DFT results

formula	symmetry	functional	electron m* (∥ c) [mₑ]	effective mass of electrons along the crystallographic a axis [mₑ]	effective electron mass in the b direction [mₑ]
PbBiO2Cl	Cmcm	DFT-r2SCAN	0.28	0.29	0.64